DFT results

- a-Ga₂O₃:Cl_i: HSE06 (remark: a learned potential made the glass; not checked against measurements; a lower hop is often missed; one hop doesn't show how mobile it is) σ over sites of the minimum single-hop migration barrier, Cl at q = -1 0.60 eV
- a-In₂O₃:O_i: HISS (remark: a learned potential made the glass; not checked against measurements; it may sooner change its charge at most sites; a lower hop is often missed) standard deviation over sites of the lowest single-hop barrier (charge -2, the spare oxide ion moves on) 0.57 eV, standard deviation over sites of the lowest single-hop barrier (charge 0, the O-O bond passes to another pair of O) 0.18 eV
- an O vacancy holding one H in amorphous In-Sb oxide (In:Sb = 5:1): HSE06 (relaxed in HSE06) (remark: a learned potential made the glass; not checked against measurements; in r2SCAN it would probably ionise first at some sites) std. dev. over sites of the lowest single-hop barrier, H from metal to hydroxyl, charge +1 0.57 eV, standard deviation among sites of the lowest barrier to a single H jump between cations, q = +1 0.61 eV
- O-vacancy defect in an a-In-Ta-O film composition of In:Ta = 5:1 (atomic): HISS (remark: a learned potential made the glass; not checked against measurements) site-to-site standard deviation of the minimum single-hop vacancy migration barrier, q = +2 0.45 eV
- interstitial O in amorphous In-Ga-Zn oxide (In:Ga:Zn = 5:1:6): r2SCAN (remark: a learned potential made the glass; not checked against measurements; it may sooner change its charge at most sites; a lower hop is often missed) standard deviation over sites of the lowest single-hop barrier (charge 0, the O-O bond passes to another pair of O) 0.31 eV